Simulation summary

- CsBa2PuO6 (space group P21/c): r2SCAN+U computed E_g (direct) 2.28 eV, computed band gap with SOC 1.69 eV
- osmium(IV) oxide (OsO2) (space group P4_2/mnm): r2SCAN meta-GGA Drude plasma energy ħΩ_p 3.44 eV, root-mean-square Fermi velocity 3.71 ×10⁵ m/s, ρ_0λ product 16.8 ×10⁻¹⁶ Ω m², minimum unscreened plasma frequency 3.19 eV, max. plasma freq. 3.56 eV, ρ × λ (best axis) 15.8 ×10⁻¹⁶ Ω m²
- TiIr2Si (space group Cmcm): r2SCAN meta-GGA log-log slope of magnetic moment versus volume -2.91, inverse volume compressibility 243 GPa
- AlAuAg (space group I4mm): r2SCAN meta-GGA ε_1 at 633 nm -12, absorptive part ε_2 of the complex permittivity for 633 nm light 16
- SnGeSb2 (space group R-3m): r2SCAN+rVV10 average QTAIM atomic volume of Sn 25.1 Å³, average QTAIM atomic volume of Ge 21.1 Å³, average QTAIM atomic volume of Sb 29.0 Å³
- SnAgMg4 (space group C2/c): r2SCAN meta-GGA elastic constant C11 72.3 GPa, elastic constant C12 16.0 GPa, elastic constant C13 39.7 GPa, elastic constant C22 73.2 GPa, elastic constant C23 39.8 GPa, elastic constant C33 76.6 GPa
- TaCa2N3 (space group Cmc2_1): HSE06 hybrid DFT computed E_g 2.2 eV
- V4MgO10 (space group Amm2): r2SCAN+U B/G 3.35, longitudinal sound velocity 5.92 km s⁻¹, transverse speed of sound 2.74 km s⁻¹, average acoustic velocity 3.08 km s⁻¹, θ_Debye 385 K, minimum lattice thermal conductivity 1.1 W/(m K)
- PtNb14Ta (space group Cmmm): r2SCAN meta-GGA average QTAIM atomic volume of Ta 18.3 Å³, average QTAIM atomic volume of Nb 17.3 Å³, average QTAIM atomic volume of Pt 23.2 Å³
- C21H14N2OS (space group P-1): r2SCAN+rVV10 occupation n_2p per C atom 2.8, occupied C 2p band center relative to the valence band maximum -4.84 eV, occupation n_1s per H atom 0.7, occupied H 1s band center relative to the valence band maximum -5.87 eV, occupation n_2p per O atom 4.6, occupied O 2p band center relative to the valence band maximum -2.99 eV
- CoFeRh4S8 (space group F-43m): r2SCAN meta-GGA effective mass of electrons 0.99 m_e
- Sr2Mg3Cd (space group R-3m): r2SCAN meta-GGA E_form -0.2 eV atom⁻¹